C4H5IN2O (P-1, triclinic) ((010) in-plane biaxial strain of -4.5%, no out-of-plane cell relaxation) was studied in rVV10, where its harmonic average of the effective mass of holes over crystal directions equals 2.493 m_e, its strain-induced change in total energy equals 6.838 meV atom⁻¹ and its avg. in-plane stress (+ = tension) equals -2.443 GPa.
C10H7F2N3O (P-1, triclinic) was studied in HSE03 (remark: doubtful), where its harmonic average of the effective mass of holes over crystal directions equals 2.412 m_e.
Cs3Li3As2 (R-3m, rhombohedral) was studied in GGA-PBEsol (remark: doubtful), where its harmonic average of the effective mass of holes over crystal directions equals 1.797 m_e.
Within GGA-PBEsol, Na2Li2ZrS2O2 (C2/m, monoclinic) is found to have a harmonic average of the effective mass of holes over crystal directions of 0.633 m_e.
Within rSCAN, CsKGe2As2 (P3m1, trigonal) is found to have a harmonic average of the effective mass of holes over crystal directions of 0.276 m_e.
Mg3Pb3Se5Te (P3m1, trigonal) was studied in r2SCAN meta-GGA, where its harmonic average of the effective mass of holes over crystal directions equals 0.949 m_e.
Within TASK, Li3N (P6/mmm) (+2.4% biaxial strain in the (0001) plane) is found to have a harmonic average of the effective mass of holes over crystal directions of 1.492 m_e.
Within GGA-PBEsol, SbSc3S4Te2 (Cm) (remark: doubtful) is found to have a harmonic average of the effective mass of holes over crystal directions of 0.849 m_e.
Within WC, Cs2MgSnTe4 (I-42m) is found to have a harmonic average of the effective mass of holes over crystal directions of 0.481 m_e.
MgHg2ZnTe4 (P-4m2) (+1% uniaxial strain along [001], other dimensions held) was studied in GGA-PBEsol (remark: doubtful: the gap is so narrow that the bands may be inverted), where its harmonic average of the effective mass of holes over crystal directions equals 0.079 m_e.
zinc metavanadate (Amm2, orthorhombic) was studied in OFR2 (remark: doubtful), where its harmonic average of the effective mass of holes over crystal directions equals 1.670 m_e.
Pb2Cd2SnSe5 (P-1, triclinic) (at a pressure of 1 GPa) was studied in SG4, where its harmonic average of the effective mass of holes over crystal directions equals 0.347 m_e.
Within SOGGA11, wurtzite ZnSe (P63mc) (-3% uniaxial strain along [11-20]) is found to have a harmonic average of the effective mass of holes over crystal directions of 0.412 m_e, a strain-induced change in total energy of 5.085 meV atom⁻¹ and a longitudinal stress in uniaxial tension (+) or compression (−) of -2.034 GPa. Measurements on unstrained ZnSe (F-43m) find a hole mass of 0.6 m_e (density-of-states).
Within rVV10, C18H4F4N4S4 (P-1) (at 3 GPa) is found to have a harmonic average of the effective mass of holes over crystal directions of 1.387 m_e.
C4H4O2 (P-1, triclinic) (at a pressure of 2 GPa) was studied in DFT-LDA (remark: doubtful), where its harmonic average of the effective mass of holes over crystal directions equals 2.650 m_e.
MgZnPbTiO6 (R3, rhombohedral) was studied in HLE17, where its harmonic average of the effective mass of holes over crystal directions equals 1.741 m_e.